Simulation summary

When W2MoVTe8 (space group P3m1) is calculated with r2SCAN+rVV10, the maximum local spin moment is 1.210 μ_B.

We ran LDA on Sn₂PtS₆ (space group #164) and found that its hole eff. mass (directional harmonic avg.) is 2.218 m0.

When BaVMnP₂ (space group #22) is calculated with PBEsol+DMFT (remark: not the ground state), the largest local d moment surviving at long times in the paramagnet is 2.087 μ_B and the highest instantaneous on-site magnetic moment of the d electrons is 2.678 μ_B.

When ZnAl₂GeO₆ (space group #146) is calculated with sX-LDA, the computed VBM–CBM gap is 6.22 eV.

When Fe2B (space group I4/mcm) is calculated with WC, the computed VBM–CBM gap is 0.00 eV. When Fe2B (I4/mcm) is measured, the band gap is 0 eV (a metal, no gap).

When Cr₂N (space group #141) is calculated with RPA@r2SCAN, the relative energy E_rel (reference: P3̄1m structure) is 50.74 meV per atom.

When Cu2MoBr6 (space group R-3) is calculated with LDA, the computed VBM–CBM gap is 0.00 eV.

We ran BEEF-vdW on AgCu₂I₄ (space group #111) (at 1 GPa) and found that its power reflection coefficient at 589 nm is 10.50 %, its RI at 589 nm is 1.954, its imaginary refractive index (589 nm) is 0.077, its RI at 193 nm is 2.591 and its imaginary refractive index (193 nm) is 1.446.

We ran GGA-PBEsol on SrScAgSSe₂ (space group #63) and found that its average volume per atom is 22.1 Å3/atom.

When Ag₂Cu₃NiSn₂ (space group #6) is calculated with PET-OMat-S (machine-learned potential), the ΔHf is 0.02 eV per atom.

We ran r2SCAN+D3(BJ) on VZrPt₂S₈ (space group #156) (at 0.5 GPa) and found that its average volume per atom is 19.0 Å3/atom.

We ran EV93 on C₁₂H₁₆Cl₄N₂O₆Pt (space group #2) (at 8 GPa) (remark: doubtful) and found that its hole eff. mass (directional harmonic avg.) is 2.601 m0.

When a two-dimensional crystal of PbFI (+2% uniaxial strain in its plane, at right angles to a shortest lattice vector) is calculated with rMS-RPBEl, the E_vac − E_VBM is 6.49 eV.

We ran GGA-PBEsol on Tl2TeCl4Br2 (space group I4/mmm) and found that its hole eff. mass (directional harmonic avg.) is 2.305 m0.

When La₂Pt (space group #62) is calculated with TPSS (remark: doubtful: it includes the strain energy of another functional's geometry), the ΔHf is -0.74 eV per atom.

When FeGeAl (space group I4mm) is calculated with GGA-PBEsol, the electronic density of states near the Fermi level (within about 0.2 eV) is 0.283 states/eV per atom, the avg. Fermi velocity vF is 4.148 10⁵ m/s, the spin polarisation in the vicinity of the Fermi level is 51.94 %, the maximum local spin moment is 1.108 μ_B, the magnetocrystalline anisotropy energy E_MCA (positive favors an easy axis) is -0.010 meV per atom and the magnetocrystalline anisotropy energy density (positive for an easy axis) is -0.127 MJ/m³.